Q: What does r²SCANh give for Bi7Cd16AlSb8O48 (space group R3)?
A: The net spin moment is 0.00 μB per atom.

Task: estimate the PBEsol result for YMgNi2Si2 (space group P-3m1).
Answer: net spin moment 0.00 μB per atom

Q: What does r²SCAN+rVV10 give for EuTl3 (space group P6_3/mmc, No. 194)?
A: The net spin moment is 0.00 μB per atom.

Task: estimate the r²SCAN+U result for BaV6O11 (space group Cmcm, No. 63).
Answer: net spin moment 0.56 μB per atom

Task: estimate the r²SCAN+rVV10 result for Cd32SnTe31 (space group P-43m, No. 215).
Answer: net spin moment 0.03 μB per atom

Task: estimate the r2SCAN result for ZrGe2O6 (space group Pbcn).
Answer: net spin moment 0.00 μB per atom

Task: estimate the r2SCAN result for U3Pt3Sb4 (space group I-43d, No. 220).
Answer: net spin moment 0.00 μB per atom

Task: estimate the r2SCAN result for CaGe7P10 (space group P1, No. 1).
Answer: net spin moment 0.00 μB per atom